First-principles data

## MnSI [Pmmn], transition: Curie
r²SCAN linear response, mean field results
TC^MFA (linear response): 564 K

## HgFe2Se4 [I-4], transition: Curie
r²SCAN linear response results
TC^MFA (linear response): 1266 K
Curie-Weiss temperature from linear response: -1246 K
linear-response magnon bandwidth W: 170 meV